1. Mg₂Se₃Te₂Zn₃ (Cm): GGA-PBEsol static dielectric constant 9.6
2. LaNbO4 (I41/a), +1.6% biaxial strain in the (001) plane, other dimensions held: r²SCAN static dielectric constant 17.1 [experimental value: unstrained LaNbO4 (C2/c): static permittivity = 19.3 (microwave dielectric ceramic)]